{"formula": "Ba2Cu5Al5", "sg": "Amm2", "xc": "DFT (r2SCAN)", "ρλ along the worst axis [×10⁻¹⁶ Ω m²]": 31.1}
{"formula": "rhombohedral RbLaPo2", "sg": "No. 166", "xc": "r2SCAN+rVV10", "Po 6p orbital occupancy per atom": 4.8, "normalized first moment of the occupied Po 6p projected density of states about the VBM [eV]": -1.26}
{"formula": "ilmenite silver metaantimonate", "sg": "No. 148", "xc": "DFT (r2SCAN)", "electron effective mass m* [m_0]": 0.26}
{"formula": "CsNa2TcO4", "sg": "I-42m", "xc": "DFT (r2SCAN)", "largest sphere-integrated spin magnetisation [μB]": 0.92}
{"formula": "monoclinic Ag3Te2Cl2", "sg": "No. 12", "xc": "r2SCAN+rVV10", "real part of the dielectric function at 633 nm": 5.1, "imaginary part of the relative permittivity at 633 nm": 2.8}
{"formula": "orthorhombic hafnium(IV) oxide (HfO2)", "sg": "No. 18", "experiment": "HfO2 (monoclinic, P21/c): cohesive energy 7.81 eV per atom (atomization enthalpy at 298 K, thermochemical cycle)", "xc": "DFT (r2SCAN)", "E_coh (SOC) [eV/atom]": 7.62}
{"formula": "orthorhombic Ni2RhS4", "sg": "No. 74", "xc": "DFT (r2SCAN)", "mean Bader charge on nickel atoms [e]": 0.66, "mean Bader charge on rhodium atoms [e]": 0.60, "mean Bader charge on sulfur atoms [e]": -0.48}
{"formula": "orthorhombic Ir5In3", "sg": "No. 65", "xc": "DFT (r2SCAN)", "ρλ along the worst axis [×10⁻¹⁶ Ω m²]": 21.4}
{"formula": "α2-Au3Zn", "xc": "DFT (r2SCAN)", "mean atoms-in-molecules (AIM) basin volume for Au [Å^3]": 18.4, "mean atoms-in-molecules (AIM) basin volume for Zn [Å^3]": 11.2}
{"formula": "orthorhombic Ga4SnS7", "sg": "No. 31", "xc": "r2SCAN shifted to the HSE06 gap", "n (E ∥ a, λ = 589 nm)": 2.49, "index of refraction along b at a wavelength of 589 nm": 2.46, "nc(589 nm)": 2.51}
{"formula": "Sr2MgIr3Ga4", "sg": "P-4m2", "xc": "DFT (r2SCAN)", "real part of the dielectric function at 633 nm": -5.9, "imaginary part of the relative permittivity at 633 nm": 17}
{"formula": "tetragonal MgHgSn2P4", "sg": "No. 82", "xc": "r2SCAN+rVV10 shifted to the HSE06 gap", "long-wavelength limit of the optical refractive index n∞": 3.17, "high-frequency dielectric constant ε∞": 10.0, "n at 589 nm": 3.75, "static electronic birefringence": 0.010, "birefringence at 589 nm": 0.004, "threshold energy for direct absorption of 1 per micrometer [eV]": 1.40}